Calculated properties

With DFT (PBE), we obtain for tetragonal MgCrAs2 in I-42d a mean atomic volume of 24.4 Å^3/atom.